DFT results

Q: What does HSE06 give for interstitial N in amorphous ZrSiO4 (remark: this method failed its lab check; a learned potential made the glass)?
A: The standard deviation over sites of the transition level above valence band (+1/0) is 0.53 eV, the standard deviation over sites of the transition level above valence band (0/-1) is 0.30 eV, the standard deviation over sites of the transition level above valence band (-1/-2) is 0.31 eV, the standard deviation over sites of the transition level above valence band (-2/-3) is 0.32 eV, the standard deviation over sites of the transition level above valence band (+1/-1) is 0.17 eV and the standard deviation over sites of the transition level above valence band (-1/-3) is 0.28 eV.

Task: estimate the r²SCAN+rVV10 result for melt-quenched amorphous In–Ga–Sn–Zn–O (19.6 at.% In, 9 at.% Ga, 7.1 at.% Sn, 3.5 at.% Zn and 60.7 at.% O) (remark: a learned potential made the glass).
Answer: mean Born charge (Ga) 2.99 e, mean Born charge (In) 3.29 e, mean Born charge (O) -2.10 e, mean Born charge (Sn) 3.99 e and mean Born charge (Zn) 2.14 e